DFT results

Formula & Symmetry & Method & Result \\
\hline
Mg4GeSiO8 & P3m1 & PBE0@PBE & computed energy band gap 6.58 eV \\
rhombohedral GeBi$_2$Se$_4$ & R$\bar{3}$m, rhombohedral & rev-vdW-DF2 & density of electronic states g(E) within roughly 0.2 eV on either side of the Fermi level 0.445 states/eV per atom \\